DFT results

crystal & symmetry & functional & result \\
\hline
cubic Ni16CoSi7O32 & P-43m & r2SCAN+U & shear modulus 105 GPa; Young's modulus 273 GPa \\
Cs4NiAs2 & R-3m & DFT-r2SCAN & net moment 0.0 μB per atom \\